Calculations on carbon incorporated on the oxygen sublattice next to calcium incorporated on the aluminum sublattice in sapphire (aluminum oxide) (charge +1, C1 symmetry, local vibrational mode: the highest of 2) with r2SCAN meta-GGA (remark: its lab check passed, but had no case like this) yield a wave number within the harmonic approximation of 965 1/cm, an ω_harm (80-site cell, 1 k-point) of 974 1/cm and a harmonic frequency with ¹³C substituted for ¹²C at the defect C atom of 940 1/cm.
With r2SCAN+rVV10, we obtain for a loss peak (mostly the bend of NH bonded to two Si) in the infrared difference spectrum (after less before, reacting groups only, field normal to the surface, 20 cm-1 line width) of the step N-H* + Hf(OMe)4 → N-Hf(OMe)3* + MeOH on β-Si3N4(0001) surface terminated with 6.0 NH2 and 6.0 NH per nm² (simulation cell of 1.5 nm²) (remark: such values missed their lab check in r2SCAN+rVV10; the product may have lower forms) a wave number (harmonic) of 1229 1/cm.
With rev-vdW-DF2, we obtain for the band of the rock of CH3 bonded to Si (mixed with the antisymmetric Si-C stretch of CH3 bonded to Si; skeletal bend at Si bonded to three C and O; the 2nd highest in wavenumber of 3 such; 8 modes per cell) on α-cristobalite SiO2(101) surface with 2.4 trimethylsiloxy and 2.4 OH groups per nm² (simulation cell of 1.6 nm²) (remark: such values missed their lab check in r2SCAN+rVV10; one of several forms of this termination) an intensity-weighted band center in the harmonic approximation of 748 1/cm.
Calculations on phosphorus incorporated on the silicon sublattice in hafnium orthosilicate (I4_1/amd, No. 141) (charge +1, D2d symmetry, local vibrational mode: the only one) with HSE06 at r2SCAN's lattice (remark: its lab check passed, but had no case like this; may lie within the host's longitudinal optical band) yield a wave number within the harmonic approximation of 1148 1/cm.
Calculations on the band of the rock of SbH2 bonded to Ge (one mode per cell) at the reacting site after the step SbH3(g) → SbH2* + H* (at the two atoms of one dimer (bare Ge and bare Ge)) on Si(001)-2×1 with all other surface sites capped by H (simulation cell of 2.4 nm²) with DFT (PBEsol) (remark: the product may have lower forms) yield a wave number (harmonic) of 492 1/cm.
With PBEsol at r2SCAN's lattice, we obtain for C on O's site next to a vacancy of O in beta-Ga2O3 (C2/m) (charge -2, at a 4-fold site of O and a 3-fold site of O, C1 symmetry, local vibrational mode: the only one, mainly a stretch of Ga-C) (remark: its lab check passed, but had no case like this) a wave number within the harmonic approximation of 908 1/cm.
With DFT (PBEsol), we obtain for the band of the wag of AsH2 bonded to Ge (one mode per cell) at the reacting site after the step AsH3(g) + H* → AsH2* + H2(g) (at a surface Ge atom) on H/Ge(111) (simulation cell of 1.2 nm²) (remark: the product may have lower forms) a wave number (harmonic) of 551 1/cm.
With ωB97X-D3(BJ), we obtain for gaseous C2H⁺ (triplet, cation of: ethynyl radical) a harmonic wavenumber of normal mode 1 of 4 in order of increasing frequency of 570 1/cm, a harmonic wavenumber of normal mode 2 of 4 in order of increasing frequency of 812 1/cm, a harmonic wavenumber of normal mode 3 of 4 in order of increasing frequency of 1926 1/cm and a harmonic wavenumber of normal mode 4 of 4 in order of increasing frequency of 3278 1/cm.
With HSE06 at r2SCAN's lattice, we obtain for aluminum incorporated on the silicon sublattice next to carbon on the silicon site in 4H-silicon carbide (4H polytype, charge -1, C1 symmetry, local vibrational mode: the 2nd highest of 3, in a phonon gap) (remark: its lab check passed, but had no case like this) a wave number within the harmonic approximation of 717 1/cm.
With HSE06 at r2SCAN's lattice, we obtain for boron incorporated on the gallium sublattice next to a hydrogen interstitial defect in gallium(III) arsenide (charge 0, C3v symmetry, local vibrational mode: the 2nd highest of 4, a bend or wag of H across its bond to B, 2-fold degenerate) an ω_harm (64-site cell, 1 k-point) of 792 1/cm.
With rev-vdW-DF2, we obtain for the band of the O-H stretch of weakly hydrogen-bonded OH bonded to three Mg (3 modes per cell) at the reacting site after the step O-H* + HfCl4 → O-HfCl3* + HCl on hydroxylated MgO(111), with 13.1 bridging OH per nm² (simulation cell of 0.9 nm²) (remark: such values missed their lab check in r2SCAN+rVV10; the product may have lower forms) an intensity-weighted band center in the harmonic approximation of 3580 1/cm.
With r2SCAN+rVV10, we obtain for the band of the O-H stretch of OH bonded to Hf and Zr (one mode per cell) at the reacting site after the step O-H* + HfCl4 → O-HfCl3* + HCl on hydroxylated m-ZrO2(-111) with 4.5 bridging OH/nm² (simulation cell of 1.3 nm²) (remark: such values missed their lab check in r2SCAN+rVV10; the product may have lower forms) a wave number (harmonic) of 3797 1/cm, a Morse estimate of the anharmonic vibrational wave number of 3608 1/cm and a harmonic wavenumber after deuteration (H → D) of 2763 1/cm.
With HSE06 at r2SCAN's lattice, we obtain for silver incorporated on the zinc sublattice next to a hydrogen interstitial defect in zinc(II) oxide (charge 0, Cs symmetry, local vibrational mode: the 3rd highest of 4, a bend or wag of H across its bond to O) a wave number within the harmonic approximation of 728 1/cm.
With r2SCAN meta-GGA, we obtain for carbon incorporated on the oxygen sublattice next to magnesium incorporated on the hafnium sublattice in ordered Hf0.5Zr0.5O2 (Pc, No. 7) (polar orthorhombic phase, Hf and Zr in alternate (001) planes, charge +2, at a 3-fold site of O, C1 symmetry, local vibrational mode: the 2nd highest of 3, mainly a stretch of O-C) (remark: its lab check passed, but had no case like this) a wave number within the harmonic approximation of 1190 1/cm, a harmonic frequency with ¹³C substituted for ¹²C at the defect C atom of 1160 1/cm and a harmonic LVM frequency with one ¹⁶O located 1.32 Å from the defect C replaced by ¹⁸O of 1171 1/cm.
With ωB97X-D3(BJ), we obtain for gaseous SnF2I⁻ (singlet, anion of: difluoroiodotin) a harmonic wavenumber of normal mode 1 of 6 in order of increasing frequency of 106 1/cm, a harmonic wavenumber of normal mode 2 of 6 in order of increasing frequency of 112 1/cm, a harmonic wavenumber of normal mode 3 of 6 in order of increasing frequency of 176 1/cm, a harmonic wavenumber of normal mode 4 of 6 in order of increasing frequency of 190 1/cm, a harmonic wavenumber of normal mode 5 of 6 in order of increasing frequency of 502 1/cm and a harmonic wavenumber of normal mode 6 of 6 in order of increasing frequency of 523 1/cm.
Calculations on oxygen incorporated on the sulfur sublattice next to the sulfur vacancy in 2H-molybdenum disulphide (P6_3/mmc, No. 194) (2H polytype, at the measured lattice, charge 0, C3v symmetry, local vibrational mode: the 2nd highest of 2, 2-fold degenerate) with HSE06 hybrid DFT (remark: may lie within the host's longitudinal optical band) yield a wave number within the harmonic approximation of 513 1/cm.
With r2SCAN meta-GGA, we obtain for Cd on In's site next to O on P's site in zinc-blende InP (F-43m) (charge 0, C3v symmetry, local vibrational mode: the highest of 2, 2-fold degenerate) (remark: the structure may be metastable in r2SCAN) a wave number within the harmonic approximation of 389 1/cm, an ω_harm (64-site cell, 1 k-point) of 391 1/cm and a harmonic vibrational frequency with ¹⁸O substituted for ¹⁶O at the defect O atom of 369 1/cm.
Calculations on the band of the symmetric N-C stretch of CH3 bonded to N (mixed with the rock of CH3 bonded to N; 4 modes per cell) at the reacting site after the step Hf(NMe2)4 → Hf(NMe2)3* + NMe2* on pristine Ru(0001) slab (simulation cell of 1.0 nm²) with r2SCAN+rVV10 (remark: such values missed their lab check in r2SCAN+rVV10; the product may have lower forms) yield an intensity-weighted band center in the harmonic approximation of 957 1/cm and a harmonic wavenumber after deuteration (H → D) of 831 1/cm.
With HSE06 at r2SCAN's lattice, we obtain for barium incorporated on the hafnium sublattice next to nitrogen incorporated on the oxygen sublattice in monoclinic hafnia (charge +2, at a 3-fold site of O, C1 symmetry, local vibrational mode: the 2nd highest of 2, an asymmetric O-N-O stretch) (remark: its lab check passed, but had no case like this) a wave number within the harmonic approximation of 1001 1/cm.
Calculations on gaseous NbF2Cl⁺ (doublet, cation of: chlorodifluoroniobium) with ωB97X-D3(BJ) yield a harmonic wavenumber of normal mode 1 of 6 in order of increasing frequency of 69 1/cm, a harmonic wavenumber of normal mode 2 of 6 in order of increasing frequency of 144 1/cm, a harmonic wavenumber of normal mode 3 of 6 in order of increasing frequency of 180 1/cm, a harmonic wavenumber of normal mode 4 of 6 in order of increasing frequency of 512 1/cm, a harmonic wavenumber of normal mode 5 of 6 in order of increasing frequency of 783 1/cm and a harmonic wavenumber of normal mode 6 of 6 in order of increasing frequency of 805 1/cm.